First-principles data

ωB97X-D3(BJ) run on reactant complex (RC) of the protolysis Sn(NH2)Cl3(g) + NH3(g) → Sn(NH2)2Cl2(g) + HCl(g), singlet finished: d(Sn–Cl) for the bond broken by the reaction = 2.32 angstrom, Mayer bond index of the Sn-Cl bond that the reaction cleaves = 0.94, d(H–N) for the bond broken by the reaction = 1.02 angstrom, Mayer bond index of the H-N bond that the reaction cleaves = 0.97, Sn–N distance (bond formed in the reaction) = 2.38 angstrom, Mayer bond order of the Sn–N bond formed in the reaction = 0.39